{"compound": "Mg3MoN4", "space_group": "No. 63", "method": "r²SCAN", "ρ_calc [g cm⁻³]": 3.50, "E_coh per atom [eV/atom]": 4.70}
{"compound": "BaMg2Te3", "space_group": "No. 63", "method": "r²SCAN+rVV10", "volume per atom [Å^3/atom]": 31.6}